Simulation summary

PET-OMat-S (machine-learned potential) predicts that MgCu3O4 (P3m1, no. 156) has a lowest q = 0 optical phonon frequency ν_opt (minus sign if imaginary) of 54.81 cm^-1.
PBE+D3(BJ) gives HfPtS2Se2 (Pm) a lowest q = 0 optical phonon frequency ν_opt (minus sign if imaginary) of 75.21 cm^-1.